First-principles data

Crystal; Symmetry; Method; Calculated VBM–CBM gap [eV]; observed
AsN3Th3; #148; HSE06 hybrid DFT; 1.0; -
Ba2CdAs2; Ibam; DD-RSH-CAM with spin-orbit coupling; 1.3; -
BaF6Pb; #166; HSE06 hybrid DFT; 5.5; -
KC4O3N2H4I; #14; HSE06 hybrid DFT; 4.0; -
CaGeI4; C2/m; HSE06 hybrid DFT; 3.0; -
N8Si5Sr2; #31; HSE06 hybrid DFT; 4.5; optical gap 4.4 eV (approximate, reflection spectrum)
Ba2N5W2; #12; r2SCAN meta-GGA; 0.0; -
Bi2LaLi3; #164; r2SCAN meta-GGA; 0.4; -
RbTaSBr4; C2; G0W0 with spin-orbit coupling; 3.6; -
Cu16MgCd7Sn8S32; I-42m; r²SCANh; 1.0; -
B2La3N5; #14; r2SCAN meta-GGA; 1.4; -
Ba3Bi2O; #55; HSE06 hybrid DFT; 0.6; -